First-principles data

Calculations on Sn2S3Te (R-3m) (-1% uniaxial strain along [11-20]) with PET-OMAD-S (machine-learned potential) yield an E(ε) − E(0) of 0.438 meV/atom and a uniaxial stress σ (positive in tension) of -0.548 GPa.
With PET-MAD-S 1.6 (machine-learned potential), we obtain for tetragonal Ti2HfCN2 (I4mm) (-1.2% biaxial strain in the (001) plane) an E(ε) − E(0) of 6.207 meV/atom and a ⟨σ∥⟩ (tension positive) of -8.082 GPa.
With rev-vdW-DF2, we obtain for SnGeO2 (P4/nmm) (+3% uniaxial strain along [110]) an E(ε) − E(0) of 7.954 meV/atom and a uniaxial stress σ (positive in tension) of 5.400 GPa.
With PET-OMat-S (machine-learned potential), we obtain for trigonal MnFe2 (P-3m1) (-1.5% biaxial strain in the (0001) plane) an E(ε) − E(0) of 1.252 meV/atom and a ⟨σ∥⟩ (tension positive) of -0.682 GPa.
Calculations on rhombohedral Mo3Cr3Si2 (R32) (+3% uniaxial strain along [0001]) with CHGNet 0.3.0 (machine-learned potential) yield an E(ε) − E(0) of 5.554 meV/atom and a uniaxial stress σ (positive in tension) of 4.505 GPa.
Calculations on monoclinic Li6SiMoO8 (Pm) (+3% biaxial strain in the (001) plane, other dimensions held) with PBE yield an E(ε) − E(0) of 7.302 meV/atom and a ⟨σ∥⟩ (tension positive) of 3.801 GPa.
Calculations on a two-dimensional (2D) nanosheet of germanium monotelluride (+1% biaxial strain in its plane) with WC yield an E(ε) − E(0) of 1.515 meV/atom and an average in-plane stress σ2D (+ tensile, − compressive) of 0.597 N/m.
With PET-OMat-S (machine-learned potential), we obtain for trigonal PbSiC2 (P3m1) (-2% biaxial strain in the (0001) plane) an E(ε) − E(0) of 11.20 meV/atom and a ⟨σ∥⟩ (tension positive) of -6.105 GPa.
With PET-OMat-S (machine-learned potential), we obtain for monoclinic InGaAl8As10 (Cm) (+1% biaxial strain in the (100) plane) an E(ε) − E(0) of 2.050 meV/atom and a ⟨σ∥⟩ (tension positive) of 1.349 GPa.
Calculations on GaAlN2 (P3m1) (+2% biaxial strain in the (0001) plane) with PET-OMAD-S+D3(BJ) (machine-learned potential) yield an E(ε) − E(0) of 11.33 meV/atom and a ⟨σ∥⟩ (tension positive) of 8.250 GPa.
With rigid-ion Morse (force field), we obtain for orthorhombic ordered Sn0.75Ge0.25O2 (Cmmm) (-3% uniaxial strain along [001]) an E(ε) − E(0) of 12.61 meV/atom and a uniaxial stress σ (positive in tension) of -12.19 GPa.
Calculations on orthorhombic HfTiN (Pmn21) (+3.6% uniaxial strain along [010], other dimensions held) with PBE yield an E(ε) − E(0) of 14.63 meV/atom and a uniaxial stress σ (positive in tension) of 9.173 GPa.
Calculations on GeHf2O6 (C222) (+1.5% biaxial strain in the (100) plane, other dimensions held) with PBEsol yield an E(ε) − E(0) of 5.278 meV/atom and a ⟨σ∥⟩ (tension positive) of 2.531 GPa.
With LDA, we obtain for cubic ordered InSe0.75S0.25 (Pm-3m) (+3% uniaxial strain along [111]) (remark: doubtful) an E(ε) − E(0) of 2.069 meV/atom.
With PET-OMat-S (machine-learned potential), we obtain for rhombohedral In4Al3P3As4 (R3m) (+1% biaxial strain in the (0001) plane, other dimensions held) an E(ε) − E(0) of 2.262 meV/atom and a ⟨σ∥⟩ (tension positive) of 1.380 GPa.
Calculations on CoNi3SiGe3 (Pm) (+2.25% shear strain between [100] and [010]) with MACE-MPA-0 (machine-learned potential) yield an E(ε) − E(0) of 2.203 meV/atom and a shear stress component of 2.384 GPa.
Calculations on rhombohedral GST-124 (R-3m) (+1.5% biaxial strain in the (10-10) plane, other dimensions held) with PBEsol yield an E(ε) − E(0) of 4.709 meV/atom and a ⟨σ∥⟩ (tension positive) of 1.754 GPa.
Calculations on Cd4TeSSe2 (P3m1) (-1.5% biaxial strain in the (0001) plane) with Stillinger-Weber (force field) yield an E(ε) − E(0) of 4.166 meV/atom and a ⟨σ∥⟩ (tension positive) of -1.602 GPa.
Calculations on rhombohedral CaLa2HfZn4 (R-3m) (+1% uniaxial strain along [0001]) with MACE-MPA-0 (machine-learned potential) yield an E(ε) − E(0) of 0.562 meV/atom and a uniaxial stress σ (positive in tension) of 0.745 GPa.
With PBE+D3, we obtain for orthorhombic ordered Cd0.5Zn0.5Te (Pmn21) (+1% biaxial strain in the (001) plane) an E(ε) − E(0) of 1.677 meV/atom and a ⟨σ∥⟩ (tension positive) of 0.852 GPa.
Calculations on tetragonal Y2BiO2 (I4/mmm) (+0.75% biaxial strain in the (001) plane) with PET-OMAD-S (machine-learned potential) yield an E(ε) − E(0) of 1.319 meV/atom and a ⟨σ∥⟩ (tension positive) of 1.409 GPa.
With PBEsol, we obtain for monoclinic ordered Sn0.5Si0.5O2 (Cc) (+2.4% uniaxial strain along [010]) an E(ε) − E(0) of 0.417 meV/atom and a uniaxial stress σ (positive in tension) of 0.710 GPa.
Calculations on LiNbO3-type zinc metagermanate (R3c) (+1% biaxial strain in the (0001) plane) with rigid-ion Morse (force field) yield an E(ε) − E(0) of 2.750 meV/atom and a ⟨σ∥⟩ (tension positive) of 4.602 GPa.
Calculations on tetragonal TiSi2C3 (I-4m2) (-1% biaxial strain in the (001) plane) with PBE yield an E(ε) − E(0) of 2.435 meV/atom and a ⟨σ∥⟩ (tension positive) of -3.468 GPa.
With SevenNet-l3i5 (machine-learned potential), we obtain for orthorhombic TiMoSi4 (Amm2) (-1.2% biaxial strain in the (100) plane) an E(ε) − E(0) of 1.609 meV/atom and a ⟨σ∥⟩ (tension positive) of -1.478 GPa.
Calculations on a two-dimensional (2D) nanosheet of YCI (+4.5% uniaxial strain in its plane, at right angles to a shortest lattice vector, other dimensions held) with PET-MAD-S 1.6 (machine-learned potential) yield an E(ε) − E(0) of 9.813 meV/atom and a σ2D (uniaxial, tensile positive) of 2.949 N/m.
Calculations on monoclinic MoFeAl6 (C2/m) (+1.2% biaxial strain in the (100) plane) with EAM (force field) (remark: doubtful: it relaxed to a cell whose proportions differ from the given one's by over 8%) yield an E(ε) − E(0) of 1.384 meV/atom and a ⟨σ∥⟩ (tension positive) of 1.099 GPa.
Calculations on GaAlO3 (Cm) (+2.25% biaxial strain in the (001) plane) with MACE-MPA-0 (machine-learned potential) yield an E(ε) − E(0) of 11.33 meV/atom and a ⟨σ∥⟩ (tension positive) of 7.664 GPa.
Calculations on Hg2SSe (P-4m2) (+0.5% biaxial strain in the (001) plane) with MACE-MPA-0 (machine-learned potential) yield an E(ε) − E(0) of 0.150 meV/atom and a ⟨σ∥⟩ (tension positive) of 0.163 GPa.
With PET-OMat-S (machine-learned potential), we obtain for GeSi7 (R3m) (+3% uniaxial strain along [0001], other dimensions held) an E(ε) − E(0) of 9.945 meV/atom and a uniaxial stress σ (positive in tension) of 5.048 GPa.
Calculations on tetragonal BaPbSn2O6 (P4/mmm) (+1.6% uniaxial strain along [110], other dimensions held) with r2SCAN+rVV10 yield an E(ε) − E(0) of 3.018 meV/atom and a uniaxial stress σ (positive in tension) of 4.723 GPa.
Calculations on zinc-blende cadmium(II) telluride (F-43m) (-3% uniaxial strain along [111]) with PBE yield an E(ε) − E(0) of 4.826 meV/atom and a uniaxial stress σ (positive in tension) of -1.406 GPa.